DFT results

Compound  Functional  Remark  Hopping diffusion barrier E_hop along the lowest-barrier direction [eV]  Ed (hopping, second easiest direction) [eV]  E_exch, barrier for swapping with a top-layer atom [eV]
lone Pt atom adsorbed on Cu(110) with both in-plane lattice constants expanded by 3%  PBEsol  not checked against measurements; the adatom is metastable, as it's lower once it enters or rearranges the surface  0.490  1.889  0.388